Calculated properties

Ba₃Mo₄Ru₂P₆(001) slab in I4/mmm, same orientation, cut at a different position; PBE; surface energy γ 0.93 J/m^2
WS₂–MoS₂ alloy (10% MoS₂) doped with Nb to 10^20.55 cm⁻³, grown at 800 °C, anion share 0.85 and a hydrogen partial pressure of 10^−2 bar, with a post-growth anneal at 500 °C; our DFT code (r²SCAN) (remark: hydrogen from H2 or its compound with the anion, whichever gives it the lower chemical potential; an upper limit); log₁₀ of the concentration of compensating charges in cm⁻³ 12
SrCa₂Bi₂ in P3̄m1; r²SCAN; volume per atom 38.2 Å3/atom
H3CO–Si–Si(O)–H dimers at +1% strain; Quantum ESPRESSO (PBE, equivalent core); ΔBE(Si 2p, left atom) 0.66 eV; Si 2p CLS (right atom) 0.50 eV